Crystal  Space group  System  Method  Remark  Result
Be3Hg2ZnS6  P3m1  -1.2% biaxial strain parallel to (0001)  DFT-r2SCAN  -  energy relative to the unstrained structure 2.302 meV per atom; average of the two in-plane principal stresses (tension taken as positive) -1.676 GPa
CaLaPd2As2  P-3m1  [11-20] axis strained uniaxially by +2.4%  PET-OMat-S (machine-learned potential)  -  energy relative to the unstrained structure 3.314 meV per atom; axial stress under uniaxial loading (tensile positive) 2.070 GPa
ordered W0.25Mo0.75S1.5Te0.5  P3m1  -1.2% biaxial strain parallel to (0001)  r2SCAN+rVV10  -  energy relative to the unstrained structure 4.612 meV per atom; average of the two in-plane principal stresses (tension taken as positive) -3.170 GPa
CuInSSe  I212121  -2.25% uniaxial strain along [001]  r2SCAN+SOC  -  energy relative to the unstrained structure 1.523 meV per atom; axial stress under uniaxial loading (tensile positive) -0.922 GPa
SrTa2O6  C2/m  under +3.6% shear between [100] and [010]  DFT-PBEsol  -  energy relative to the unstrained structure 2.713 meV per atom; shear stress component 1.659 GPa
LiHg2AlSe4  I-4  +1% biaxial strain in the (110) plane  DFT-r2SCAN  -  energy relative to the unstrained structure 1.301 meV per atom; average of the two in-plane principal stresses (tension taken as positive) 0.793 GPa
wurtzite GaN  P63mc  +2.4% uniaxial strain along [1-100]  PBEsol+D3  -  energy relative to the unstrained structure 5.617 meV per atom; axial stress under uniaxial loading (tensile positive) 6.710 GPa
InGa5Sb6  R3  +2% biaxial strain in the (0001) plane, other dimensions held  PET-OMAD-S (machine-learned potential)  -  energy relative to the unstrained structure 8.149 meV per atom; average of the two in-plane principal stresses (tension taken as positive) 2.105 GPa
CuAgHgSnS4  I-4  +2.25% biaxial strain parallel to (001)  BEEF-vdW  -  energy relative to the unstrained structure 3.371 meV per atom; average of the two in-plane principal stresses (tension taken as positive) 0.996 GPa
half-Heusler TiIrAs  F-43m  -1% biaxial strain in the (001) plane  vdW-DF-C09  -  energy relative to the unstrained structure 2.137 meV per atom; average of the two in-plane principal stresses (tension taken as positive) -2.055 GPa
Heusler MnFe2Si  -  +1.5% uniaxial deformation along [001], cell otherwise fixed  DFT-r2SCAN  doubtful  energy relative to the unstrained structure 36.61 meV per atom; axial stress under uniaxial loading (tensile positive) -2.150 GPa
InGaZnO4  R3m  +1% biaxial strain parallel to (10-10)  PET-OMAD-S+D3(BJ) (machine-learned potential)  -  energy relative to the unstrained structure 1.677 meV per atom; average of the two in-plane principal stresses (tension taken as positive) 2.312 GPa
L12 Au3Cu  -  [111] axis strained uniaxially by -3%  EAM (force field)  -  energy relative to the unstrained structure 6.750 meV per atom; axial stress under uniaxial loading (tensile positive) -4.786 GPa
ordered Ta0.5Nb0.5WMo4  P-1  +1.2% biaxial strain parallel to (100)  DFT-HSE06  doubtful  energy relative to the unstrained structure 6.500 meV per atom
Co2ZnSn  Fm-3m  +0.8% biaxial strain parallel to (110)  DFT-HSE06  doubtful  energy relative to the unstrained structure 0.971 meV per atom; average of the two in-plane principal stresses (tension taken as positive) 1.202 GPa
KNaTeBr6  P312  +0.5% uniaxial strain along [11-20]  DFT-r2SCAN  -  energy relative to the unstrained structure 0.028 meV per atom; axial stress under uniaxial loading (tensile positive) 0.049 GPa
ordered Ba0.25Sr0.5Ca0.25Se  P2/m  -3% uniaxial deformation along [100], cell otherwise fixed  DFT-r2SCAN  doubtful: two programs disagree under PBEsol  energy relative to the unstrained structure 7.370 meV per atom
ordered Sn0.5Ge3.5C  I-4m2  +2% biaxial strain parallel to (100)  vdW-DF-cx  -  energy relative to the unstrained structure 6.810 meV per atom; average of the two in-plane principal stresses (tension taken as positive) 1.735 GPa
ordered PbS0.25Se0.5Te0.25  P4/mmm  -0.5% biaxial strain parallel to (001)  DFT (LDA)  -  energy relative to the unstrained structure 0.709 meV per atom; average of the two in-plane principal stresses (tension taken as positive) -0.832 GPa
LiIrTe2  P-3m1  +4.5% shear strain between [11-20] and [1-100]  PET-OMAD-S (machine-learned potential)  -  energy relative to the unstrained structure 5.629 meV per atom; shear stress component 1.901 GPa
CdMg3S2Te2  Pm  +0.75% biaxial strain in the (001) plane  DFT-PBEsol  -  energy relative to the unstrained structure 0.747 meV per atom; average of the two in-plane principal stresses (tension taken as positive) 0.566 GPa
Na2LiTaS4  P-42m  [100] axis strained uniaxially by -2%  DFT-r2SCAN  -  energy relative to the unstrained structure 1.186 meV per atom; axial stress under uniaxial loading (tensile positive) -0.536 GPa
MgHg2ZnSe4  R3m  +1.6% uniaxial strain along [0001]  r2SCAN+SOC  -  energy relative to the unstrained structure 1.432 meV per atom; axial stress under uniaxial loading (tensile positive) 1.083 GPa
AlCu  P6/mmm  +2.4% uniaxial deformation along [1-100], cell otherwise fixed  AM05  doubtful  energy relative to the unstrained structure 4.761 meV per atom
NaAgLiSb  P63mc  +1% biaxial strain in the (0001) plane  AM05  -  energy relative to the unstrained structure 1.016 meV per atom; average of the two in-plane principal stresses (tension taken as positive) 0.833 GPa
MgAg2SnS4  P-42m  -2% biaxial strain in the (001) plane  DFT-PBEsol  -  energy relative to the unstrained structure 2.968 meV per atom; average of the two in-plane principal stresses (tension taken as positive) -1.006 GPa
ordered Ga0.25Al0.75N  C2/m  -1% biaxial strain parallel to (001)  DFT-PBEsol  -  energy relative to the unstrained structure 3.091 meV per atom; average of the two in-plane principal stresses (tension taken as positive) -5.725 GPa
GeSbSe3  R-3  [1-100] axis strained uniaxially by -0.5%  r2SCAN+D3(BJ)  -  energy relative to the unstrained structure 0.126 meV per atom; axial stress under uniaxial loading (tensile positive) -0.308 GPa
TiSi3C4  Amm2  +2.25% uniaxial strain along [010]  DFT-r2SCAN  -  energy relative to the unstrained structure 5.273 meV per atom; axial stress under uniaxial loading (tensile positive) 6.777 GPa
TiNiGe  Pnma  +0.75% biaxial strain in the (001) plane  PET-OMat-S+D3(BJ) (machine-learned potential)  -  energy relative to the unstrained structure 1.095 meV per atom; average of the two in-plane principal stresses (tension taken as positive) 1.768 GPa
Ga3BP4  R3m  [0001] axis strained uniaxially by +2%  DFT-PBEsol  -  energy relative to the unstrained structure 4.417 meV per atom; axial stress under uniaxial loading (tensile positive) 3.941 GPa
TiRh3  Pm-3m  [001] axis strained uniaxially by +1.5%  PET-OMAD-S (machine-learned potential)  -  energy relative to the unstrained structure 2.274 meV per atom; axial stress under uniaxial loading (tensile positive) 3.579 GPa